formula & case & theory & remark & distance from O to its nearest bonded Zn neighbour [Å] & maximum bond distance r$_{max}$(O–Zn) [Å] & oxygen–hafnium bond distance to the adsorbate [Å] \\
\hline
bare wurtzite ZnO(10-10) & surface O atom (bonded to 2 Zn, and to Hf of the adsorbate; 0.3 Å above the adsorbate-free surface's top heavy atom) beside the adsorbed product of the step Hf(NMe2)4 → Hf(NMe2)3* + NMe2*, coverage 0.75 per nm² & r²SCAN+rVV10 & the product may have lower forms & 2.05 & 2.09 & 2.03 \\